r2SCAN on HSE06 geometries predicts that Mg on Si's site next to interstitial F in 4H-SiC in P63mc (4H polytype, charge +1, spin 1, on the quasi-cubic site of Si, about Cs symmetry, nucleus: C with 3 Si at 1.83 to 1.85 Å and 1 Mg at 2.03 Å, 3.59 Å from the atom with the most spin) (remark: in a test radical the isotropic part was over 25% off the all-electron value) has a carbon-13 contact hyperfine coupling of 15.3 MHz and a dipolar part of the ¹³C hyperfine interaction, (A∥ − A<sub>iso</sub>)/2 of 10.9 MHz.
r2SCAN on HSE06 geometries gives Au on C's site in C in Fd-3m (charge -2, spin 1/2, about Cs symmetry, nucleus: C with 3 C at 1.47 to 1.50 Å and 1 Au at 1.91 Å, 3.07 Å from the atom with the most spin, mean of 2 alike) (remark: in a test radical the isotropic part was over 25% off the all-electron value) a carbon-13 contact hyperfine coupling of 6.50 MHz and a dipolar part of the ¹³C hyperfine interaction, (A∥ − A<sub>iso</sub>)/2 of 7.30 MHz.